Within PBEsol, Cu4SbAs (space group P4mm) (+2% uniaxial strain along [100]) is found to have a theoretical energy band gap of 0.00 eV.
Within revPBE, trigonal MoWTaP3 (space group P3m1) (uniaxially strained by +4.5% along [0001], zero transverse strain) is found to have a theoretical energy band gap of 0.00 eV.